First-principles data

## PbSrTi2O6 in Amm2
PBEsol results
remark: doubtful
reciprocal of the direction-averaged inverse hole effective mass: 1.391 m_0

## monoclinic Pb₂OF₂ in C2/m, in the unit cell of Sn₂OF₂
r2SCAN+rVV10 results
remark: doubtful
reciprocal of the direction-averaged inverse hole effective mass: 1.010 m_0

## cubic ZrO2 in Fm-3m
LDA results
reciprocal of the direction-averaged inverse hole effective mass: 0.706 m_0

## trigonal Sc₂InBN₄ in P3m1
PBE results
reciprocal of the direction-averaged inverse hole effective mass: 0.572 m_0

## monoclinic InGaO₃ in Cm, +2.4% isotropic strain within the (001) plane
PBE results
remark: doubtful
reciprocal of the direction-averaged inverse hole effective mass: 0.749 m_0

## monoclinic ordered Si₂.₅Ge₀.₅N₄ in Cc, -0.8% uniaxial strain parallel to [100]
r2SCAN results
reciprocal of the direction-averaged inverse hole effective mass: 1.428 m_0
strain energy: 0.790 meV atom⁻¹
axial stress under uniaxial loading (tensile positive): -2.693 GPa

## trigonal LaYO₃ in P3m1, +4.5% isotropic strain within the (10-10) plane
r2SCAN results
remark: doubtful
reciprocal of the direction-averaged inverse hole effective mass: 1.959 m_0

## MoSSe in P63mc, -0.8% uniaxial strain along [1-100]
TASK results
reciprocal of the direction-averaged inverse hole effective mass: 0.742 m_0

## SnSe, freestanding sheet
optB86b-vdW results
remark: doubtful
reciprocal of the direction-averaged inverse hole effective mass: 0.102 m_0

## InS, freestanding sheet
r2SCAN results
reciprocal of the direction-averaged inverse hole effective mass: 0.542 m_0

## monoclinic HfSi₃O₈ in C2, +0.8% uniaxial strain parallel to [001]
PBE results
remark: doubtful
reciprocal of the direction-averaged inverse hole effective mass: 2.148 m_0

## monoclinic ordered Hf₀.₅Zr₀.₅O₂ in Pc, P = 12 GPa
GLLB-SC results
reciprocal of the direction-averaged inverse hole effective mass: 1.447 m_0